We ran rev-vdW-DF2 on MoO(NH2) on Mo/N-terminated β-Mo2N(001) and found that its shortest molybdenum-molybdenum bond from adsorbate to surface is 2.61 Å, its smallest bond length between N of the adsorbate and Mo of the surface is 2.19 Å, its smallest bond length between O of the adsorbate and Mo of the surface is 2.03 Å, its Mo–N bond length in the adsorbate is 2.11 Å, its N–H bond length in the adsorbate is 1.03 Å and its Mo–O bond length in the adsorbate is 1.83 Å.

We ran rev-vdW-DF2 on Mo(OH)Cl4 adsorbed on Mo(110) (remark: some starts fell apart, so it may be short-lived) and found that its shortest molybdenum-molybdenum bond from adsorbate to surface is 2.50 Å, its smallest bond length between Cl of the adsorbate and Mo of the surface is 2.50 Å, its smallest bond length between O of the adsorbate and Mo of the surface is 2.21 Å, its longest Mo–Cl bond in the adsorbed species is 2.65 Å, its Mo–O bond length in the adsorbate is 2.18 Å and its O–H bond length in the adsorbate is 0.98 Å.